crystal & functional & remark & log10 k$_f$(200 °C) in s⁻¹ & log10 k$_f$(300 °C) in s⁻¹ & log10 k$_f$(400 °C) in s⁻¹ & base-10 logarithm of the per-site reverse rate constant in s⁻¹ at 300 °C and unit coverages & log10 of the fraction of gas-phase collisions with the surface that lead to reaction at 300 °C \\
\hline
the reaction HCHO* → CH2* + O* on Ru(0001) & harmonic transition-state theory on rev-vdW-DF2 & this method missed its lab check on barriers & 5.0 & 6.5 & 7.6 & -4.6 & 0.0 \\